Computed values

We ran ωB97M-V//ωB97X-D3(BJ) on the gas-phase dissociation Sn(SiMe3)Cl3⁻ → Sn(SiMe3)Cl2⁻ + Cl (remark: not checked against measurements) and found that its dissociation energy (T = 0 K) is 2.50 eV. When the gas-phase dissociation Ru(Me-amd)(CO)⁺ → Ru(CO) + Me-amd⁺ (rearranged) (Me-amd: N,N'-dimethylacetamidinato) is calculated with ωB97M-V//ωB97X-D3(BJ) (remark: not checked against measurements), the dissociation energy (T = 0 K) is 5.15 eV. When O atom loss from gas-phase OAc⁻ to give CH3CO⁻ (parent molecule: the neutral radical of the acetato ligand) is calculated with ωB97M-V//ωB97X-D3(BJ) (remark: not checked against measurements), the dissociation energy (T = 0 K) is 7.21 eV. We ran ωB97M-V//ωB97X-D3(BJ) on the gas-phase dissociation CHF2OCH3⁻ (in loosely held pieces) → CHF2⁻ + OCH3 (parent molecule: difluoromethyl methyl ether) (remark: not checked against measurements; the ion is at best metastable) and found that its dissociation energy (T = 0 K) is 3.47 eV. When the gas-phase dissociation GaMe(tBu)⁺ → Ga(tBu) + CH3⁺ is calculated with ωB97M-V//ωB97X-D3(BJ) (remark: not checked against measurements), the dissociation energy (T = 0 K) is 5.46 eV. We ran ωB97M-V//ωB97X-D3(BJ) on the gas-phase dissociation SbCl2(NMe2)⁻ → SbCl2 + NMe2⁻ (remark: not checked against measurements) and found that its dissociation energy (T = 0 K) is 3.37 eV. We ran ωB97M-V//ωB97X-D3(BJ) on the gas-phase dissociation ZnH(SiMe3)⁻ → Zn(SiMe3) + H⁻ (remark: not checked against measurements; the ion is at best metastable) and found that its dissociation energy (T = 0 K) is 2.30 eV. When the gas-phase dissociation AlF3(SMe2)⁺ (in loosely held pieces) → AlF3 + Me2S⁺ is calculated with ωB97M-V//ωB97X-D3(BJ) (remark: not checked against measurements), the dissociation energy (T = 0 K) is 0.29 eV. We ran ωB97M-V//ωB97X-D3(BJ) on the gas-phase dissociation Sn(CH2Ph)Cl3⁻ → SnCl3 + CH2Ph⁻ (remark: not checked against measurements) and found that its dissociation energy (T = 0 K) is 3.46 eV. We ran ωB97M-V//ωB97X-D3(BJ) on the gas-phase dissociation 2-C4F6⁺ → CF3CC + CF3⁺ (parent molecule: hexafluoro-2-butyne) (remark: not checked against measurements) and found that its dissociation energy (T = 0 K) is 2.39 eV. When the gas-phase reaction ReBr4⁻ → ReBr3 + Br⁻ is calculated with ωB97M-V//ωB97X-D3(BJ) (remark: not checked against measurements), the dissociation energy (T = 0 K) is 2.98 eV. We ran ωB97M-V//ωB97X-D3(BJ) on Cl loss from SiHClBr2⁺ to give SiHBr2⁺ in the gas phase (remark: not checked against measurements) and found that its dissociation energy (T = 0 K) is 1.85 eV. We ran ωB97M-V//ωB97X-D3(BJ) on the gas-phase dissociation ZrOF2⁻ → ZrOF⁻ + F (remark: not checked against measurements) and found that its dissociation energy (T = 0 K) is 6.63 eV. When the gas-phase dissociation TiCl3(NHMe)⁻ → TiCl2(NHMe) + Cl⁻ is calculated with ωB97M-V//ωB97X-D3(BJ) (remark: not checked against measurements; unsure, as CCSD(T) disagrees), the dissociation energy (T = 0 K) is 2.67 eV. When the gas-phase reaction GeFI2⁻ → GeI2 + F⁻ is calculated with ωB97M-V//ωB97X-D3(BJ) (remark: not checked against measurements), the dissociation energy (T = 0 K) is 3.92 eV. We ran ωB97M-V//ωB97X-D3(BJ) on the gas-phase dissociation ZrCl(NMe2)⁻ → Zr(NMe2)⁻ + Cl (remark: not checked against measurements) and found that its dissociation energy (T = 0 K) is 5.68 eV. We ran ωB97M-V//ωB97X-D3(BJ) on Br atom loss from gas-phase SiClBr⁻ to give SiCl⁻ (remark: not checked against measurements) and found that its dissociation energy (T = 0 K) is 3.85 eV. When the gas-phase dissociation Ru(CO)(PF3)⁻ → Ru(CO) + PF3⁻ is calculated with ωB97M-V//ωB97X-D3(BJ) (remark: not checked against measurements; unsure, as CCSD(T) disagrees), the dissociation energy (T = 0 K) is 3.43 eV. We ran ωB97M-V//ωB97X-D3(BJ) on the gas-phase dissociation BCl(NMe3)⁺ → BCl + NMe3⁺ (remark: not checked against measurements) and found that its dissociation energy (T = 0 K) is 2.18 eV. We ran ωB97M-V//ωB97X-D3(BJ) on the gas-phase dissociation Mg(NH2)(OiPr)⁻ → Mg(OiPr) + NH2⁻ (remark: not checked against measurements) and found that its dissociation energy (T = 0 K) is 3.16 eV. We ran ωB97M-V//ωB97X-D3(BJ) on the gas-phase dissociation ZnCpMe⁻ (rearranged) → ZnCp⁻ + CH3 (remark: not checked against measurements; the ion is at best metastable) and found that its dissociation energy (T = 0 K) is 1.02 eV. When the gas-phase dissociation AlCl3(SMe2)⁺ (in loosely held pieces) → AlCl3 + Me2S⁺ is calculated with ωB97M-V//ωB97X-D3(BJ) (remark: not checked against measurements), the dissociation energy (T = 0 K) is 0.37 eV. We ran ωB97M-V//ωB97X-D3(BJ) on the gas-phase dissociation SiH3OO⁺ → SiH3O + O⁺ (parent molecule: silylperoxyl radical) (remark: not checked against measurements; unsure, as CCSD(T) disagrees; the ion is at best metastable) and found that its dissociation energy (T = 0 K) is 7.04 eV. When the NbO(NH2) + NH2⁺ product channel in the gas-phase dissociation of NbO(NH2)2⁺ is calculated with ωB97M-V//ωB97X-D3(BJ) (remark: not checked against measurements), the dissociation energy (T = 0 K) is 8.60 eV. When the gas-phase reaction SiF3(NCO)⁻ → SiF2(NCO) + F⁻ is calculated with ωB97M-V//ωB97X-D3(BJ) (remark: not checked against measurements), the dissociation energy (T = 0 K) is 3.95 eV. We ran ωB97M-V//ωB97X-D3(BJ) on the gas-phase dissociation Si(tBu)F3⁻ → SiF3 + tBu⁻ (remark: not checked against measurements; the ion is at best metastable; a dipole-bound anion wouldn't show in this basis) and found that its dissociation energy (T = 0 K) is 3.26 eV. We ran ωB97M-V//ωB97X-D3(BJ) on O loss from ReO2Cl2⁺ to give ReOCl2⁺ in the gas phase (remark: not checked against measurements; a ground state's spin is unsure) and found that its dissociation energy (T = 0 K) is 5.58 eV. We ran ωB97M-V//ωB97X-D3(BJ) on the gas-phase dissociation PH2Cl⁺ → PHCl⁺ + H (remark: not checked against measurements) and found that its dissociation energy (T = 0 K) is 2.56 eV. When the gas-phase dissociation Si(CH2tBu)Cl3⁺ → Si(CH2tBu)Cl2 + Cl⁺ is calculated with ωB97M-V//ωB97X-D3(BJ) (remark: not checked against measurements), the dissociation energy (T = 0 K) is 8.00 eV. We ran ωB97M-V//ωB97X-D3(BJ) on the gas-phase dissociation AlMeI2⁻ → AlMeI⁻ + I (remark: not checked against measurements) and found that its dissociation energy (T = 0 K) is 2.78 eV. We ran ωB97M-V//ωB97X-D3(BJ) on the gas-phase dissociation FeCp(NH2)⁻ → Fe(NH2)⁻ + Cp (remark: not checked against measurements) and found that its dissociation energy (T = 0 K) is 3.25 eV. When formation of the CF3⁻ fragment ion from gas-phase SiH3(CF3)⁻ by neutral loss of SiH3 is calculated with ωB97M-V//ωB97X-D3(BJ) (remark: not checked against measurements; the ion is at best metastable), the dissociation energy (T = 0 K) is 1.40 eV.